DFT results

A complex of a boron atom occupying a silicon lattice site and a sulfur atom occupying an oxygen lattice site (BSi–SO) in quartz (SiO2) (P3221) (charge -1, atom: Si with 3 O at 1.63 to 1.64 Å and 1 S at 2.04 Å, 2.0 Å from the defect) was studied in DFT (r2SCAN), where its ground-state partial charge on silicon from Bader analysis equals 3.09 e and its Δq_Bader(Si) relative to the pristine bulk equals -0.14 e.

Mg on Si's site next to a vacancy of N in β-Si3N4 (P63/m) (charge -1, on the N site with 3 Si at 1.73 Å, atom: Si with 3 N at 1.74 to 1.77 Å, 1.6 Å from the defect) was studied in DFT (r2SCAN) (remark: the vacancy's electrons may be shared out unevenly), where its ground-state partial charge on silicon from Bader analysis equals 2.23 e and its Δq_Bader(Si) relative to the pristine bulk equals -0.85 e.

A surface Si atom (bonded to 3 Co and 3 Si, and to C of the adsorbate; level with the adsorbate-free surface's top heavy atom) beside intact adsorbed CH3 on clean CoSi2(111) with the surface stacking sequence Si/Co/Si (coverage 0.91 per nm²) was studied in r²SCAN on r²SCAN+rVV10 geometries, where its Bader effective charge of silicon in the ground state equals 1.08 e and its atoms-in-molecules (AIM) charge on Si with the core vacancy present and its charge counted equals 0.02 e.

Within DFT (r2SCAN), Si on Ru's site at the antiphase boundary on (110) in RuAl (Pm-3m) (with a shift of 1/2[1-11], after sliding sideways from the ideal structure) is found to have a Q_Bader(Si), site nearest the fault plane of -0.65 e, a distance between silicon and its closest atom, for Si on the site nearest the fault plane of 2.532 angstrom, a nearest-neighbor distance of Si far from the fault of 2.705 angstrom and a relaxation volume far from the fault of 1.0 Å³.

P on C's site in 4H-SiC (P63mc) (4H polytype, charge +1, on the C site with 4 Si at 1.89 Å) was studied in DFT (r2SCAN), where its average Bader charge of 4 Si atoms 2.1 Å from the defect center equals 2.67 e, its average Bader charge of 9 C atoms 3.1 Å from the defect center equals -2.73 e, its average Bader charge of 3 C atoms 3.2 Å from the defect center equals -2.72 e and its Bader effective charge of an individual Si atom at a distance of 3.2 Å from the defect center equals 2.73 e.

A Si atom (bonded to 3 H and N, and to 2 Ni of the surface) of intact adsorbed trisilylamine on clean NiSi(010) (Pnma setting, b the shortest axis) (coverage 0.89 per nm²) was studied in r²SCAN on r²SCAN+rVV10 geometries (remark: the thin slab distorts; the surface is metastable, as it has a lower form; partly dissociated, with a bond stretched by over 18%; at best metastable, as a reacted form is lower), where its Bader effective charge of silicon in the ground state equals 2.26 e, its atoms-in-molecules (AIM) charge on Si with the core vacancy present and its charge counted equals 1.18 e and its number of electrons gained by the adsorbate on core-hole formation from Bader analysis, which overestimates the charge transfer equals 1.04.

Within r²SCAN on r²SCAN+rVV10 geometries, a surface Si atom (bonded to Si and 4 Ti, and to Ta of the adsorbate; level with the adsorbate-free surface's top heavy atom; one of 2 alike) beside reacted Ta(NtBu)(NEt2)3 (split into C12H29N3Ta (on Si and Ti) and C4H10N (on Si and Ti)) on bare C54-TiSi2(001) (coverage 0.64 per nm²) (remark: the thin slab distorts; the surface is metastable, as it has a lower form; other products may be lower) is found to have a Bader effective charge of silicon in the ground state of -0.82 e, an atoms-in-molecules (AIM) charge on Si with the core vacancy present and its charge counted of -1.25 e and a highest minus lowest initial-state Si 2p3/2 core-level shift (CLS) among like atoms of 0.31 eV.

Within DFT (r2SCAN), a nitrogen vacancy (VN) in sinoite (Si2N2O) (charge -1, atom: Si with 1 O at 1.65 Å, 2 N at 1.75 to 1.81 Å and 1 Si at 2.46 Å, 1.8 Å from the defect) (remark: the vacancy's electrons may be shared out unevenly) is found to have a ground-state partial charge on silicon from Bader analysis of 1.90 e and a Δq_Bader(Si) relative to the pristine bulk of -1.23 e.